- monoclinic Zr2RhGa in P21/m: r2SCAN bandwidth of hyperbolic dispersion 0.00 eV, mean imaginary dielectric constant ε₂ due to interband transitions at wavelengths of 800 to 2500 nm 38
- monoclinic Eu3V2O8 in C2: r2SCAN magnetic moment on the vanadium atom 0.21 Bohr magnetons
- fergusonite LuNbO4 in C2/c: r2SCAN per-atom electron population of the occupied Lu(5d) states 1.1, centre of gravity of the occupied Lu 5d states with respect to the top of the valence band -3.05 eV, per-atom electron population of the occupied Lu(4f) states 14, centre of gravity of the occupied Lu 4f states with respect to the top of the valence band -1.63 eV, per-atom electron population of the occupied Nb(4d) states 2.5, centre of gravity of the occupied Nb 4d states with respect to the top of the valence band -3.56 eV
- orthorhombic LiNb3O8 in Cmcm: r2SCAN shifted to the HSE06 gap photon energy at which the direct absorption coefficient reaches 1 μm⁻¹ 4.39 eV, calculated optical absorption onset relative to E_g 0.23 eV, photon energy at which the direct absorption coefficient reaches 10 μm⁻¹ 4.76 eV, α_direct at λ = 589 nm 0.00 per μm, ideal PCE at 0.5 μm absorber thickness (direct transitions only) 0.0 %
- hexagonal Ti6RhSe2 in P-62m: r2SCAN average QTAIM atomic volume of Ti 12.3 Å^3, average QTAIM atomic volume of Rh 24.8 Å^3, average QTAIM atomic volume of Se 23.0 Å^3
- CaTa2O6 in C2/m: r2SCAN 11 component of the elastic stiffness tensor in Voigt notation 176 GPa, 12 component of the elastic stiffness tensor in Voigt notation 85.0 GPa, 13 component of the elastic stiffness tensor in Voigt notation 75.9 GPa, 22 component of the elastic stiffness tensor in Voigt notation 282 GPa, 23 component of the elastic stiffness tensor in Voigt notation 50.7 GPa, 33 component of the elastic stiffness tensor in Voigt notation 137 GPa
- orthorhombic EuY3V4O16 in C222: r2SCAN distance to the convex hull 1 meV/atom, crystal binding energy relative to isolated atoms 6.49 eV atom⁻¹, calculated density 4.52 g/cc
- tetragonal Mn6RuPt in P4/mmm: r2SCAN unscreened intraband plasma energy 3.90 eV, energy of the lowest plasmon mode 11.02 eV, solar absorptance of an opaque sample 41 %, luminous transmittance of a 10 nm thick film 16 %, mean imaginary dielectric constant ε₂ due to interband transitions at wavelengths of 800 to 2500 nm 31
- orthorhombic TiBr2Cl in Amm2: r2SCAN+U+rVV10 volume 27.7 Å^3/atom
- monoclinic LaCo2Zn2 in C2/m: r2SCAN average QTAIM atomic volume of La 23.2 Å^3, average QTAIM atomic volume of Co 15.5 Å^3, average QTAIM atomic volume of Zn 18.9 Å^3
- Ti2Ni9Al in P4/mmm: r2SCAN real permittivity ε′ at 633 nm -7.5, imaginary part of the dielectric constant at a wavelength of 633 nm 40
- Ga2TeS2 in I41md: GW (G0W0@r2SCAN) calculated minimum direct band gap 3.65 eV, quasiparticle residue at the top of the valence band 0.77, CBM quasiparticle weight Z 0.79, calculated band gap including spin-orbit coupling 3.40 eV, calculated minimum direct band gap with spin-orbit coupling 3.48 eV
- orthorhombic Ca5Sb4 in Cmce: r2SCAN+rVV10 NN Sb–Sb separation 2.86 Å, d_NN(Ca–Sb) 3.15 Å
- monoclinic Sr4BiI5 in C2/m: r2SCAN r2SCAN gap without SOC 1.68 eV
- tetragonal KBiCu2F8 in I422: r2SCAN 11 component of the elastic stiffness tensor in Voigt notation 83.9 GPa, 12 component of the elastic stiffness tensor in Voigt notation 40.1 GPa, 13 component of the elastic stiffness tensor in Voigt notation 54.3 GPa, 33 component of the elastic stiffness tensor in Voigt notation 133 GPa, 44 component of the elastic stiffness tensor in Voigt notation 15.6 GPa, 66 component of the elastic stiffness tensor in Voigt notation 30.6 GPa
- Sr2MnNbO6 in C2/c: r2SCAN+U average spin moment per Mn atom including induced moments 4 Bohr magnetons